Calculated properties

Ca2CdO3 (Immm), (001) facet, 15.0 Å film by HISS -> computed smallest direct gap 3.197 eV
ZrPtSe4 (C2/m) by vdW-DF-cx -> computed widest gap near the Fermi level 0.331 eV, computed gap between filled and empty levels 0.331 eV
PtPd3Al3Si (R3) by r²SCAN -> density of states within about 0.4 eV of the Fermi level 0.250 states/eV per atom
ZrTiPd2 (P4/mmm), (110) facet, 8.7 Å film by r²SCAN -> work function 3.86 eV
Np4SO3 (Pm-3m) by r²SCAN (remark: doubtful) -> formation energy -2.39 eV/atom
Sc3Hf2N4 (C2/m), (001) facet, 13.4 Å film by HISS -> work function 3.76 eV
In4GaP4As (Imm2) by HISS -> computed smallest direct gap 1.674 eV, hole mass (harmonic mean over directions) 0.204 m_e
Ni2AuZn (P4/mmm) by PBEsol+DMFT -> largest lasting moment of a d shell in the paramagnet 0.244 μB, largest instantaneous moment of a d shell 0.975 μB, mass enhancement of the quasiparticles 2.012